Computed values

In3GaP4 [R3m], neutral In vacancy (site 2 of 3), 32-atom cell, from the pure elements by PET-OMat-S (machine-learned potential) => defect formation enthalpy ΔHf 3.93 eV
Ge5SiN8 [Pm], neutral Cu interstitial, 28-atom cell by r2SCAN => computed largest energy gap near the Fermi level 1.992 eV, computed highest occupied to lowest unoccupied eigenvalue gap 0.000 eV
NbWS4 [Pm, no. 6], two-dimensional crystal, 1 layer by PBE+D3(BJ) => work function 5.88 eV
PtSeTe(11-20) surface [P3m1, no. 156], 7.8 Å film by PBE => work function 4.93 eV
Mo2S2SeTe [P3m1, no. 156] by r2SCAN+rVV10 => unit-cell parameter a 3.295 Å, c lattice constant 26.05 Å
V5CrSi2 [P-4m2] by PBEsol => N(E) within ~0.4 eV of EF 1.123 states/eV per atom, energy relative to the composition-weighted average of V3Si and Cr3Si in their Pm-3n forms -22.29 meV atom⁻¹
PbBi(110) surface [P4/mmm, no. 123], 7.5 Å film by PBE => γ_surf 0.35 J m-2
luzonite AlGa3As4 [P-43m], neutral H interstitial, 64-atom cell, from the pure elements by PBEsol (remark: doubtful) => defect formation enthalpy ΔHf 1.53 eV
MgInAlO4(11-20) surface [R3m, no. 160], 6.6 Å film by PBEsol => electron affinity (EA) 4.00 eV
In2ScAlO6 [R3, no. 146] by PBEsol => mass density 5.876 g/cm3, mean nearest-neighbour (NN) spacing 1.985 Å, unit-cell parameter a 5.275 Å, c lattice constant 13.99 Å, average bond length from In to its 6 closest atoms 2.200 Å
BiSbTe3 [P2_1/m, no. 11] by PBE+D3(BJ) => volume 32.4 Å³ per atom
CdI2-type HfSe2, Sn(Hf), 1 in 9 by r2SCAN+rVV10 => computed highest occupied to lowest unoccupied eigenvalue gap 0.038 eV